According to G0W0@r²SCAN, Hf4LiS7 in R3m (start: r²SCAN) has an inelastic lifetime τ of 2 eV electrons in the G0W0 approximation of 4.8 fs, a G0W0 electron inelastic mean free path at 2 eV of 2.0 nm and a G0W0 electron inelastic mean free path at 5 eV of 0.7 nm.

According to isotropic Eliashberg theory in r²SCAN, Be4MgBa in P6/mmm (spin-orbit: if heavy) has a Tc (iso. Eliashberg, r2SCAN, incl. any SOC correction) of 1.9 K.

At the AMSET without the carriers' screening of phonons (r²SCAN's bands fitted to HSE06's, with spin-orbit coupling) level, CdSb2Br2 in R-3m (temperature: 900, bands: hse06, carriers: electrons, doping: 19) shows an electron POP scattering rate at 900 K (undoped crystal) of 135.9 per ps and an AMSET-predicted Seebeck coefficient α at 900 K for 10¹⁹ cm⁻³ electron doping of -274 μV/K.

At the Boltzmann equation in PET-MAD, on a structure that the potential relaxed and DFT didn't level, Al2KGeAs in P3m1 (temperature: 300) shows a fractional contribution of the wave-like channel to κph at T = 300 K from the BTE using a machine-learning potential (MLP) of 1.49 %, a relative contribution of four-phonon processes to the scattering of heat-carrying modes at 300 K, from the Boltzmann transport equation with a machine-learned potential of 14.1 %, a phonon mean free path at 50% cumulative lattice thermal conductivity at 300 K (BTE, machine-learning potential) of 29.1 nm, a lattice thermal conductivity along the a axis at 300 K from the Boltzmann transport equation with a machine learning interatomic potential of 7.29 W/m·K, a lattice thermal conductivity along the b axis at 300 K from the Boltzmann transport equation with a machine-learning potential of 7.29 W/m·K and a MLIP-based BTE lattice thermal conductivity along c at 300 K of 2.39 W/m·K.

At the r²SCAN level, Be2Ge3O8 in Pmn2_1 shows a density of 5.43 g/cm^3, a signed distance to the hull of all other phases (positive above) of 52 meV/atom and a cohesive energy per atom of 5.36 eV/atom.

According to a thermal average over PBEsol's bands (fitted to HSE06's), barium diselenide in C2/c (remark: not converged) has a HSE06 conductivity effective mass of electrons of 0.309 m_e.

According to vdW-DF-cx, Re4BiS8Br2 in P-1 has a heat of formation of -0.59 eV/atom.

According to r²SCAN+DMFT at 600 K with a fixed double counting, paramagnetic, from the conductivity under 0.5 eV, Al2FeSi in P4_2/mnm (double counting: fixed, bands: r2scan, kelvin: 600, wavelength: 5000) has a DMFT plasma frequency from the optical conductivity below 0.5 eV of 3.49 eV.

At the r²SCAN level, CoZn2O3 in Imm2 shows a shear modulus of 39 GPa and an elastic modulus of 107 GPa.

According to HSE06, ordered CdSe0.8S0.2 in P3m1 has a computed band gap of 1.57 eV.

According to r²SCAN, Lu6Th2V5Re3B32 in Pm has a density of 9.12 g/cm^3, a signed distance to the hull of all other phases (positive above) of 25 meV/atom, a cohesive energy per atom of 6.61 eV/atom and a total DOS at the Fermi energy of 0.03 per eV per atom.

According to r²SCAN, Hf2N2Te in Immm has a net spin moment of 0.00 μ_B/atom.